First-principles data

1. ordered Cd₀.₂₅Zn₀.₇₅O in Cm: DFT (PBEsol) softest optical mode frequency at q = 0 (negative if unstable) 57.66 cm-1
2. Sc₂In₂AlN₅(010) slab in Imm2, 4.6 Å film: DFT (PBE) ionization energy 4.2 eV